Computed values

WC run on AlGaGeRb2Si [Cm, no. 8] (remark: doubtful: it includes the strain energy of another functional's geometry) finished: energy of mixing from Rb2Ga2SiGe and Rb2Al2SiGe in the P-6m2 structure = 1.459 meV/atom